Computed values

When the transition state of the gas-phase protolysis CoCp(CO)2 + HCl → CoCl(CO)2 + CpH (reaction path with spin multiplicity 3) is calculated with ωB97X-D3(BJ), the distance between the Co and C atoms of the bond being broken is 2.23 angstrom, the MBO of the breaking Co–C bond is 0.97, the distance between the H and Cl atoms of the bond being broken is 1.36 angstrom, the MBO of the breaking H–Cl bond is 0.75, the forming Co–Cl bond length is 2.47 angstrom and the Mayer bond order of the forming Co-Cl bond is 0.36. When the molybdenum–thallium neutral-atom pair in isolation (energy: CM frame, scattering: classical, potential: repulsive part, state: lowest found) is calculated with scalar-relativistic LDA (remark: not checked against measurements), the momentum transfer cross-section σ_mt at a collision energy of 100 eV is 5.57 Å², the momentum transfer cross-section σ_mt at a collision energy of 300 eV is 3.57 Å², the momentum transfer cross-section σ_mt at a collision energy of 1000 eV is 2.06 Å² and the momentum transfer cross-section σ_mt at a collision energy of 3000 eV is 1.15 Å².